Calculated properties

Crystal	Symmetry	System	Functional	Remark	Surface energy σ [J/m²]	measured
ordered PbSe0.5Te0.5	No. 166	(11-20)-oriented surface, 6.6 Å slab	PET-OMAD-S (machine-learned potential)	-	0.55	-
CsSrCl3	Cmcm	(110) surface, 4.1 Å film	MACE-MPA-0 (machine-learned potential)	-	0.27	-
Ir-Cu-Al compound IrCuAl3	No. 156	(11-20)-oriented surface, 6.3 Å slab	SevenNet-l3i5 (machine-learned potential)	-	1.38	-
Ga3Al2As3Sb2	I-4m2	(100) surface, 6.3 Å film	DFT-PBE	-	0.56	-
Cu2InAlO4	P-3m1	(11-20) surface, 7.8 Å film	MACE-MPA-0 (machine-learned potential)	-	0.71	-
Al4P2AsSb	Cm	(010) surface, 6.1 Å film	PET-OMat-S (machine-learned potential)	-	0.70	-
ordered MgS0.25Se0.75	No. 160	(11-20)-oriented surface, 10.3 Å slab	PET-OMat-S (machine-learned potential)	-	0.46	-
ordered TiGa0.5Al0.5	No. 47	(110)-oriented surface, 4.6 Å slab	RPBE	doubtful: it includes the strain energy of another functional's geometry	1.53	-
rock-salt ZrC	Fm-3m	(110) surface, 8.3 Å film	PW91	doubtful: it includes the strain energy of another functional's geometry	3.36	ZrC (Fm-3m): mean surface energy = 0.9 J/m²
Cr-Fe compound Cr3Fe4	No. 12	(100)-oriented surface, 4.1 Å slab	SevenNet-0 (machine-learned potential)	-	2.70	-
ordered CdSe0.5Te0.5	No. 156	(11-20)-oriented surface, 4.4 Å slab	DFT-PBEsol	-	0.23	-
MnP-type ruthenium monophosphide	-	(100)-oriented surface, 5.5 Å slab	DFT-r2SCAN	doubtful: it includes the strain energy of another functional's geometry	2.36	-
tungsten monophosphide (WP)	No. 187	(11-20)-oriented surface, 8.0 Å slab	DFT-PBE	doubtful: it includes the strain energy of another functional's geometry	2.47	-
TaSiC2	No. 160	(11-20)-oriented surface, 4.8 Å slab	DFT-PBEsol	-	2.12	-
zinc metaphosphate (ZnP2O6)	No. 15	(001)-oriented surface, 7.1 Å slab	PET-OMat-S (machine-learned potential)	-	1.01	-
beta-trigermanium tetranitride	No. 176	(0001)-oriented surface, 7.8 Å slab	SevenNet-l3i5 (machine-learned potential)	-	1.97	-
TaNbAs2	Imm2	(010) surface, 3.4 Å film	DFT (LDA)	doubtful: it includes the strain energy of another functional's geometry	2.07	-
Pb2ZrTiO6	Amm2	(010) surface, 8.0 Å film	SevenNet-l3i5 (machine-learned potential)	-	0.58	-
ordered TiSi0.5Ge0.5	No. 31	(100)-oriented surface, 3.7 Å slab	DFT-PBEsol	-	1.93	-
B1 aluminium arsenide	-	(001)-oriented surface, 7.9 Å slab	r²SCAN+D4	-	0.70	-
indium monobismuthide (InBi)	No. 129	(100)-oriented surface, 14.9 Å slab	WC	doubtful: it includes the strain energy of another functional's geometry	0.51	-
KNaTe (potassium sodium telluride)	No. 62	(001)-oriented surface, 4.7 Å slab	PET-OMat-S (machine-learned potential)	-	0.22	-
ordered Hf0.5Zr0.5As2	No. 31	(100)-oriented surface, 5.5 Å slab	DFT-PBE	doubtful: it includes the strain energy of another functional's geometry	1.16	-
Fe4Ni	I4/m	(110) surface, 13.3 Å film	DFT-r2SCAN	doubtful: it includes the strain energy of another functional's geometry	2.69	-
ordered Sc0.5Al0.5N	No. 123	(110)-oriented surface, 10.7 Å slab	r²SCAN+D3(BJ)-ATM	-	1.32	-
AgBiOTe	P4/nmm	(100) surface, 6.1 Å film	DFT-PBE	doubtful: it includes the strain energy of another functional's geometry	0.48	-
bcc elemental iron	-	(110)-oriented surface, 9.9 Å slab	PET-OMat-S (machine-learned potential)	-	2.58	Fe (δ, Im-3m): mean surface energy = 2.08 J/m² (polycrystal)
Ca-Zn-Sn compound Ca2ZnSn	No. 38	(010)-oriented surface, 4.4 Å slab	PET-OMAD-S (machine-learned potential)	-	0.65	-
ordered PdGe0.5Si0.5	No. 31	(100)-oriented surface, 6.9 Å slab	DFT-PBEsol	-	1.46	-
Zr	Fm-3m	(001) surface, 11.3 Å film	DFT (LDA)	doubtful: it includes the strain energy of another functional's geometry	1.61	Zr (α (hcp), P63/mmc): mean surface energy = 1.9 J/m²
PdTeSe	No. 156	(11-20)-oriented surface, 7.8 Å slab	PET-OMAD-S (machine-learned potential)	-	0.82	-
WC-type molybdenum monocarbide	-	(11-20)-oriented surface, 7.2 Å slab	DFT-PBEsol	-	3.73	-